Computed values

* CdMg4STe4 in Imm2: SG4 E_f -0.73 eV/atom
* BaCaSn3O8 in Cm: MACE-MPA-0+D3(BJ) (machine-learned potential) lowest q = 0 optical phonon frequency ν_opt (minus sign if imaginary) 95.45 1/cm
* NaAlSe2 in C2, uniaxial strain ε = -2.4% along [010]: r²SCAN static k value 4.5
* Cs2NaIrCl6 in Fm-3m, -0.8% uniaxial strain along [110]: r2SCAN+D3(BJ) strain energy E_s 0.209 meV atom⁻¹, applied uniaxial stress (σ > 0 for tension) -0.320 GPa
* Al2InP3 in P6322: LDA mean atomic volume 17.3 A^3/atom
* Ti3VMo2Ru2N4 in C2: PBEsol (remark: doubtful: it relaxed to a cell whose proportions differ from the given one's by over 8%) mean atomic volume 11.4 A^3/atom
* FeRhCoSi in F-43m, +2% axial strain along [001] at fixed cross-section: r²SCAN average distance from each atom to its closest neighbor 2.526 angstrom, shortest Si–X distance (X in the first shell) 2.526 angstrom, longest Si bond length in the first coordination shell 2.526 angstrom
* Ga4B2As3Sb3 in P3m1: r²SCAN mean atomic volume 22.7 A^3/atom
* CaSrNF in R3m: MS0 mean atomic volume 17.9 A^3/atom
* Cs2SnP2 in Ibam: r²SCAN static k value 10.5
* CsPN2 in Fd-3m: TASK average electron effective mass 0.39 m₀
* TiNbAl in P6_3/mmc, +3.6% [11-20]/[1-100] shear strain: r²SCAN (remark: without LO-TO splitting) highest Γ-point phonon frequency 363 1/cm